DFT results

Task: estimate the r²SCAN+rVV10 result for a zero-bias MIM junction of FE Hf0.5Zr0.5O2(001) (Pca2_1) with Mo(110) on both sides (8 cation planes thick, ordered alloy, bcc Mo strained to fit the film, abrupt single-domain model, polarization counted from cubic fluorite, polarized from bottom to top, with one O vacancy between cation planes 7 and 8 from the bottom, on a site that is threefold in the bulk, one per 79 Å², neutral cell, planes counted from the interface that the polarization points away from) (remark: not checked against measurements).
Answer: ΔE_band relative to E_F at cation plane no. 1 (defective − defect-free) -0.01 eV, ΔE_band relative to E_F at cation plane no. 2 (defective − defect-free) -0.03 eV, ΔE_band relative to E_F at cation plane no. 3 (defective − defect-free) -0.03 eV, ΔE_band relative to E_F at cation plane no. 4 (defective − defect-free) -0.04 eV, ΔE_band relative to E_F at cation plane no. 5 (defective − defect-free) -0.05 eV and ΔE_band relative to E_F at cation plane no. 6 (defective − defect-free) -0.06 eV